CdGePAs (No. 160), Se-for-As substitution (SeAs), 1 in 7 by PBEsol => substitution energy E_sub -0.93 eV
cubic barium stannate (No. 221), In-for-Sn substitution (InSn), 1 in 8 by PBE (remark: doubtful) => substitution energy E_sub 1.83 eV
W3GeSi5 (No. 42), Bi-for-Si substitution (BiSi) (next to 3 Ge, 2 Si and 5 W), 1 in 15 by PBE => substitution energy E_sub 4.13 eV
ZnGa2S4 (zinc thiogallate), Al-for-Zn substitution (AlZn) in a sheet, 1 in 4 by r2SCAN+D4 (remark: doubtful: it includes the strain energy of another functional's geometry) => substitution energy E_sub -0.27 eV
orthorhombic KCNS, P-for-N substitution (PN), 1 in 8 by r²SCAN => substitution energy E_sub 1.77 eV
ordered W0.5Mo0.5Si2 (No. 123), vanadium-for-W substitution, 1 in 4 by MACE-MPA-0 (machine-learned potential) => substitution energy E_sub -0.24 eV
ordered CdSe0.5Te0.5 (No. 156), Sb-for-Te substitution (SbTe), 1 in 9 by PBE+D3(BJ) (remark: doubtful: it includes the strain energy of another functional's geometry) => substitution energy E_sub 1.58 eV
Cd3Na2S4 (No. 215), Sr-for-Na substitution (SrNa) (site 2 of 2), 1 in 8 by PET-OMat-S (machine-learned potential) => substitution energy E_sub -1.48 eV
AlNbTiC (No. 187), Si-for-Al substitution (SiAl) (next to 6 Al and 6 Nb), 1 in 8 by PET-OMAD-S (machine-learned potential) => substitution energy E_sub -0.22 eV
rock-salt lead selenide, Bi-for-Pb substitution (BiPb), 1 in 16 by rSCAN (remark: doubtful: it includes the strain energy of another functional's geometry) => substitution energy E_sub 1.21 eV
orthorhombic tridymite (silica) (No. 20), B-for-Si substitution (BSi), 1 in 12 by r²SCAN (remark: doubtful: it includes the strain energy of another functional's geometry) => substitution energy E_sub 4.62 eV
15R-SiC (R3m), B substituting for C (site 1 of 5), 1 in 20 by PBEsol (remark: doubtful) => substitution energy E_sub 2.10 eV
ordered Ga0.75Al0.25P (No. 38), Ge-for-P substitution (GeP) (next to 4 Ga), 1 in 16 by PET-OMAD-S (machine-learned potential) => substitution energy E_sub 1.47 eV
ordered Sn0.25Ge0.5Si0.25O2 (No. 35), Ga-for-Ge substitution (GaGe) (site 1 of 2), 1 in 4 by PBE => substitution energy E_sub 0.84 eV
Pd6Ge2Si (No. 143), Al-for-Ge substitution (AlGe) (9-fold site), 1 in 6 by r²SCAN (remark: doubtful: it includes the strain energy of another functional's geometry) => substitution energy E_sub -0.72 eV
Ta3TiC4 (No. 47), Hf-for-Ta substitution (HfTa) (site 2 of 2), 1 in 12 by AM05 (remark: doubtful: it includes the strain energy of another functional's geometry) => substitution energy E_sub -0.70 eV
Co5O8 (No. 216), Zn-for-Co substitution (ZnCo) (4-fold site), 1 in 10 by r²SCAN (remark: doubtful: it includes the strain energy of another functional's geometry) => substitution energy E_sub -0.69 eV
NbSi3C4 (No. 156), Ta-for-Nb substitution (TaNb), 1 in 4 by LDA (remark: doubtful: it includes the strain energy of another functional's geometry) => substitution energy E_sub -0.35 eV
GaAlO3 (R3c), Ge substituting for Al, 1 in 8 by PBE (remark: doubtful: it includes the strain energy of another functional's geometry) => substitution energy E_sub 5.58 eV
ScZnInO4 (Imma), Mn substituting for Sc, 1 in 4 by PBE => substitution energy E_sub 4.83 eV
CdI2-type MgBr2 (P-3m1), Se substituting for Br, under -0.5% of biaxial strain in the (0001) plane, 1 in 18 by PBE+D3(BJ) => substitution energy E_sub 2.82 eV
AlCrNbC (No. 186), Ge-for-C substitution (GeC), 1 in 8 by PBE (remark: doubtful: it includes the strain energy of another functional's geometry) => substitution energy E_sub 2.88 eV
NiS (nickel(II) sulfide) (No. 164), Cl-for-S substitution (ClS), 1 in 18 by PET-MAD-S 1.6 (machine-learned potential) => substitution energy E_sub 0.22 eV
alpha-aluminum fluoride, Co-for-Al substitution (CoAl), 1 in 8 by LDA (remark: doubtful: it includes the strain energy of another functional's geometry) => substitution energy E_sub 7.89 eV